Simulation summary

Compound	Symmetry	Case	Theory	Remark	Highest zone-center phonon frequency [cm⁻¹]
O2 Pb1 S1 Ti1	P4/mmm	external pressure of 5 GPa	DFT-PBEsol	without LO-TO splitting	414